MACE-MPA-0 (machine-learned potential) run on SnSiSe4 (space group P21/c) finished: heat of formation = -0.13 eV atom⁻¹
GGA-PBEsol run on Nb6B3C (space group Amm2) finished: heat of formation = -0.61 eV atom⁻¹
r²SCAN run on NbVO5 (space group Cc) (remark: doubtful: it includes the strain energy of another functional's geometry) finished: heat of formation = -2.66 eV atom⁻¹
MACE-MPA-0 (machine-learned potential) run on PdNiSi2 (space group Pmm2) finished: heat of formation = -0.42 eV atom⁻¹
rev-vdW-DF2 run on HfN (space group P63mc) finished: heat of formation = -1.55 eV atom⁻¹ [experiment: HfN (NaCl type, Fm-3m): formation enthalpy = -369.4 kJ/mol]
GGA-PBE run on Ca4MgPb3Ge4 (space group P-43m) finished: heat of formation = -0.29 eV atom⁻¹
GGA-PBEsol run on TiO2 (space group Pnma) (remark: doubtful: it includes the strain energy of another functional's geometry) finished: heat of formation = -3.08 eV atom⁻¹ [experiment: TiO2 (phase not stated): formation enthalpy = -944.7 kJ/mol, or -3.264 eV/atom (298 K)]
GGA-PBE run on W2MoSi6 (space group C2/m) finished: heat of formation = -0.39 eV atom⁻¹
LDA run on Ti2VCN2 (space group P-3m1) (remark: doubtful: it includes the strain energy of another functional's geometry) finished: heat of formation = -1.51 eV atom⁻¹
SCAN run on NaLiSe2 (space group P3m1) (remark: doubtful: it includes the strain energy of another functional's geometry) finished: heat of formation = -0.97 eV atom⁻¹
LDA run on BaI2 (space group Pnma) finished: heat of formation = -2.20 eV atom⁻¹ [experiment: formation enthalpy = -602 kJ/mol (298 K)]
GGA-PBE run on Sr3Zr2SnO9 (space group Cmmm) finished: heat of formation = -2.89 eV atom⁻¹
optB88-vdW run on PdPtSTe (space group R3m) finished: heat of formation = -0.24 eV atom⁻¹
LDA run on Janus PtSSe (space group P3m1) (remark: doubtful: it includes the strain energy of another functional's geometry) finished: heat of formation = -0.46 eV atom⁻¹
GGA-PBEsol run on TiTaO4 (space group Cmmm) finished: heat of formation = -2.96 eV atom⁻¹
revTPSS run on Janus SnSSe (space group P3m1), two-dimensional (2D) nanosheet, 1 monolayer (remark: doubtful: it includes the strain energy of another functional's geometry) finished: heat of formation = -0.43 eV atom⁻¹